Simulation summary

When the mean line of the regular In atoms inside the InAs in a stack of Al2O3 on In-terminated InAs(001) is calculated with PBEsol on HSE06 geometries (remark: one small model of the interface), the site-to-site standard deviation of the initial-state In 3d binding energy shift is 0.05 eV.
We ran PBEsol on HSE06 geometries on the mean line of the regular In atoms inside the In0.5Ga0.5As in a stack of In$_{0.5}$Ga$_{0.5}$As/InP(001) with the In$_{0.5}$Ga$_{0.5}$As coherently strained to the substrate (remark: one small model of the interface; the alloy is an ordered stand-in) and found that its site-to-site standard deviation of the initial-state In 3d binding energy shift is 0.01 eV.